Computed values

Calculations on the (010) facet of monoclinic Mg₃Au₂Zn₄ (C2/m) (8.5 Å thick) with HSE (remark: doubtful) yield a density of states within about 0.2 eV of the Fermi level of 0.411 states/eV per atom.

Calculations on orthorhombic ScPt₂Si (Cmcm) with rVV10 (remark: doubtful: it includes the strain energy of another functional's geometry) yield a formation energy of -1.0 eV per atom.